First-principles data

Mobile holes (h⁺) in orthorhombic RbAsO2 in Pbcm, no. 57 was studied in HSE06 + SOC, where its Seebeck coefficient α for a doping density of 1e+18/cm³ at 600 K equals 808 μV/K, its Seebeck coefficient α for a doping density of 1e+19/cm³ at 600 K equals 609 μV/K, its Seebeck coefficient α for a doping density of 1e+20/cm³ at 600 K equals 411 μV/K and its Seebeck coefficient α for a doping density of 1e+21/cm³ at 600 K equals 215 μV/K.
Within r²SCAN, monoclinic AgSnTeO6 in C2/c, no. 15 (at 300 K) is found to have a κ-weighted median phonon group velocity for transport along the least conductive direction of 1.3 km s⁻¹ and a median τph (heat carriers, lowest-κ direction) of 20 ps.